| formula | symmetry | system | method | remark | surface energy per unit area [J m-2] |
|---|---|---|---|---|---|
| AlYO3 | R-3c, rhombohedral | (11-20) surface plane, 10.5 Å film | PBE | doubtful: it includes the strain energy of another functional's geometry | 1.26 |